Calculated properties

When Mg7In5 [C2/m] is calculated with DFT (r2SCAN), the states at the Fermi level is 0.38 per eV per atom.
We ran DFT (r2SCAN) on low-temperature LaIr2Si2 and found that its states at the Fermi level is 0.31 per eV per atom.
We ran DFT (r2SCAN) on NbW2 [I4/mmm, tetragonal] and found that its states at the Fermi level is 0.36 per eV per atom.
We ran DFT (r2SCAN) on SrPdZnSn2 [P4/nmm, tetragonal] and found that its states at the Fermi level is 0.36 per eV per atom.
When Zr4CuAs [P4/mcc, tetragonal] is calculated with DFT (r2SCAN), the states at the Fermi level is 0.74 per eV per atom.
We ran DFT (r2SCAN) on ScZr2TiCo2 [Ibam] and found that its states at the Fermi level is 0.92 per eV per atom.
When L21 Au2CuAl is calculated with DFT (r2SCAN), the states at the Fermi level is 0.25 per eV per atom.
When Sc4AsSe2S [P2/m] is calculated with DFT (r2SCAN), the states at the Fermi level is 0.48 per eV per atom.